Simulation summary

Formula  Symmetry  System  observed  Method  Calculated band gap [eV]
monoclinic NaYAs2O7  C2  +2% uniaxial strain along [100], other dimensions held  -  r2SCAN+D3(BJ)-ATM  4.45
BaMgSnSe4  P4/nbm  -  -  RS-DDH  3.12
orthorhombic SrYAgSSe2  Cmcm  -  -  HSE  2.35
rhombohedral MnNi2Zn4  R-3m  -  -  WC  0.00
tetragonal HfCu6Ga  P4/mmm  on the lattice of HfRh6Ga  -  WC  0.00
monoclinic Sr2ZnCd3Pb2Si2  C2  -  -  LDA  0.00
In3Al3P5N  P3m1  -  -  HSE  0.44
Ta5Ru  C2/m  +3% uniaxial strain along [010]  -  HSE  0.00
tetragonal NbCu2Al  P4mm  -  -  HSE  0.00
hexagonal La2Cu2SbP  P-6m2  -  -  r²SCAN  0.00
LiAu  P4/mmm  3 + 3 superlattice  -  HSE  0.00
hexagonal lanthanum yttrium oxide  P-6m2  -  -  DD-PBE0+SOC  4.31
hexagonal diamond Sn  P63/mmc  -  Sn (α, Fd-3m): band gap 0.0 eV (300 K)  LDA  0.00
rhombohedral NaSbSe2  R-3m  -1.5% biaxial strain in the (11-20) plane  unstrained NaSbSe2 (Fm-3m): band gap 1.3 eV (298 K, approximate)  Hartree-Fock  5.72
hexagonal ordered Si0.5Sn0.5  P-6m2  -  -  B1WC  0.82
VRuCu2  P4/mmm  -  -  HSE  0.00
tetragonal ordered Mg0.5Zn0.5S  I-42d  +3% uniaxial strain along [110], other dimensions held  -  HSE  3.67
orthorhombic SrCuH3  Cmc21  at 5 GPa  -  HISS  2.60
orthorhombic TiAu4Al  Cmmm  -  -  HSE  0.00
rhombohedral Sc3In2Al2N7  R-3m  -2% biaxial strain in the (0001) plane  -  HSE  1.55
CsNdO2  R-3m  at 8 GPa  -  HSE  3.02
orthorhombic Zn2HgSe3  I212121  -  -  HISS  0.84
monoclinic Ba4SnSiSe8  Pm  on the lattice of Ba4SnSiS8  -  HISS  2.66
rhombohedral ordered CaS0.5Se0.5  R-3m  +1.5% uniaxial strain along [0001]  -  DD-PBE0  3.33